{"compound": "Langmuir–Hinshelwood step cyclo[CCHCHCHCH](a) + O(a) → cyclo[CCCHCHCH](a) + OH(a) over Ir(100)", "method": "r2SCAN+rVV10//rev-vdW-DF2", "remark": "the same calculation in rev-vdW-DF2 missed its lab check", "activation barrier from the separately adsorbed reactants [eV]": 1.05}